Simulation summary

rVV10 run on carbon dioxide (No. 205), at 2 GPa finished: minimum optical phonon frequency ω_min at the Γ point (imaginary modes negative) = 92.67 cm-1
PET-OMAD-S (machine-learned potential) run on ZnPb3S4 (R-3m) finished: minimum optical phonon frequency ω_min at the Γ point (imaginary modes negative) = 39.51 cm-1
PBEsol run on ordered Ga0.2Al0.8N (No. 82), uniaxially strained by +1% along [110] finished: minimum optical phonon frequency ω_min at the Γ point (imaginary modes negative) = 245.2 cm-1, relative permittivity εr (electronic contribution, averaged over directions) = 4.851, directionally averaged long-wavelength refractive index = 2.203
rVV10 run on C12H4N2Te2 (No. 2) finished: minimum optical phonon frequency ω_min at the Γ point (imaginary modes negative) = 17.57 cm-1
PET-OMat-S (machine-learned potential) run on Hf3PdCoAuAl3 (No. 174) finished: minimum optical phonon frequency ω_min at the Γ point (imaginary modes negative) = 79.28 cm-1
PBEsol run on Hf2AlC MAX phase finished: minimum optical phonon frequency ω_min at the Γ point (imaginary modes negative) = 53.12 cm-1
PET-OMAD-S (machine-learned potential) run on Ta2NbW2Si4 (C2/m) finished: minimum optical phonon frequency ω_min at the Γ point (imaginary modes negative) = 70.92 cm-1
LDA run on ordered Cd0.2Hg0.8Se0.4Te0.6 (No. 119) finished: minimum optical phonon frequency ω_min at the Γ point (imaginary modes negative) = 18.07 cm-1
PET-OMat-S (machine-learned potential) run on ScTi4Al5 (P4/mmm) finished: minimum optical phonon frequency ω_min at the Γ point (imaginary modes negative) = 83.33 cm-1
PBEsol run on VNi6Si (P4/mmm) finished: minimum optical phonon frequency ω_min at the Γ point (imaginary modes negative) = 152.5 cm-1
MACE-MPA-0 (machine-learned potential) run on Hf3Co8Au (No. 160) finished: minimum optical phonon frequency ω_min at the Γ point (imaginary modes negative) = 63.20 cm-1
PBEsol run on nickel disilicide (No. 225), biaxially strained by +1.5% in the (001) plane finished: minimum optical phonon frequency ω_min at the Γ point (imaginary modes negative) = 301.0 cm-1
PET-OMat-S (machine-learned potential) run on VPt5 (No. 123) finished: minimum optical phonon frequency ω_min at the Γ point (imaginary modes negative) = 46.87 cm-1
PET-MAD-S 1.6 (machine-learned potential) run on Ga3Al4P6N (R3m) finished: minimum optical phonon frequency ω_min at the Γ point (imaginary modes negative) = 47.35 cm-1
EAM (force field) run on Co3AgCu4 (No. 8) finished: minimum optical phonon frequency ω_min at the Γ point (imaginary modes negative) = 57.75 cm-1
MACE-MPA-0 (machine-learned potential) run on NbCrPt6 (No. 187) finished: minimum optical phonon frequency ω_min at the Γ point (imaginary modes negative) = 55.50 cm-1
PBEsol run on Ba4Hf3TiO11 (P4mm) finished: minimum optical phonon frequency ω_min at the Γ point (imaginary modes negative) = 21.16 cm-1
PET-OMAD-S (machine-learned potential) run on ThCr2Si2-type BaPd2As2 (I4/mmm), at 4.5 GPa finished: minimum optical phonon frequency ω_min at the Γ point (imaginary modes negative) = 23.52 cm-1
PET-OMat-S (machine-learned potential) run on PdNi6Cu2In3 (No. 156) finished: minimum optical phonon frequency ω_min at the Γ point (imaginary modes negative) = 37.88 cm-1
PET-MAD-S 1.6 (machine-learned potential) run on Rh5Ge (No. 12) finished: minimum optical phonon frequency ω_min at the Γ point (imaginary modes negative) = 61.62 cm-1
PBEsol run on MgLa3S (Pmmm) finished: minimum optical phonon frequency ω_min at the Γ point (imaginary modes negative) = 51.11 cm-1
PET-OMat-S (machine-learned potential) run on ordered Mg0.375Hg0.25Zn0.375S (No. 156) finished: minimum optical phonon frequency ω_min at the Γ point (imaginary modes negative) = 19.07 cm-1
PET-MAD-S 1.6+D3(BJ) (machine-learned potential) run on C38H22 (No. 14), at 1 GPa finished: minimum optical phonon frequency ω_min at the Γ point (imaginary modes negative) = 36.06 cm-1
PBEsol run on Li2RhGa (No. 216) finished: minimum optical phonon frequency ω_min at the Γ point (imaginary modes negative) = 180.0 cm-1
PET-OMat-S (machine-learned potential) run on W3InO9 (No. 183) finished: minimum optical phonon frequency ω_min at the Γ point (imaginary modes negative) = -457.7 cm-1
PET-OMat-S (machine-learned potential) run on HgCd2SSe2 (Imm2) finished: minimum optical phonon frequency ω_min at the Γ point (imaginary modes negative) = 27.76 cm-1
PBEsol run on MgSn2As2 (No. 166) finished: minimum optical phonon frequency ω_min at the Γ point (imaginary modes negative) = 67.87 cm-1
PET-MAD-S 1.6 (machine-learned potential) run on Pd6AuAg (No. 123) finished: minimum optical phonon frequency ω_min at the Γ point (imaginary modes negative) = 85.19 cm-1
r²SCAN run on Mn2Ta2CSi2 (No. 139) (remark: doubtful) finished: minimum optical phonon frequency ω_min at the Γ point (imaginary modes negative) = 108.2 cm-1
MACE-MPA-0 (machine-learned potential) run on NaBiPb2O6 (No. 12) finished: minimum optical phonon frequency ω_min at the Γ point (imaginary modes negative) = -57.93 cm-1
HSE06 run on ordered Mg0.5Zn0.5S (No. 115) finished: minimum optical phonon frequency ω_min at the Γ point (imaginary modes negative) = 105.1 cm-1
SevenNet-l3i5 (machine-learned potential) run on Sr3Mn2O5 (Cmmm) finished: minimum optical phonon frequency ω_min at the Γ point (imaginary modes negative) = -69.45 cm-1